* RhCu3 (I4/mmm): PBEsol volume 12.0 Å³/atom